Calculated properties

InGaSSe in Pmn2₁, (100)-oriented surface, 7.8 Å film by HISS -> calculated smallest direct gap 1.935 eV
Mo in Im-3m, Zr substituting for Mo, 1 in 32 by HISS -> density of states within about 0.4 eV of the Fermi level 0.376 states/eV per atom
NaYSSe in R3m, P substituting for Se, 1 in 7 by r2SCAN meta-GGA -> substitution energy 3.23 eV
Ba₂Au₅Ga in I4mm by HSE12 -> calculated band gap 0.00 eV
Ta₈Cr in I4/mmm, neutral Ta monovacancy (8-fold site), 27-atom cell by r2SCAN meta-GGA -> density of states within about 0.4 eV of the Fermi level 1.180 states/eV per atom
Ba₅Mg₄In₄ in C2/m, (101)-oriented surface, 9.4 Å film by HSE06 hybrid DFT -> calculated band gap 0.00 eV
BaNiGa₂ in Cmcm, (001)-oriented surface, 14.1 Å film by r2SCAN meta-GGA -> mean distance to the nearest neighbour 2.624 Å, distance between the film's outermost nuclei 12.58 Å, shortest distance between two atoms 2.359 Å
NbPtGe in P2₁/m, (010)-oriented surface, 5.8 Å film by r2SCAN+SOC -> work function 4.62 eV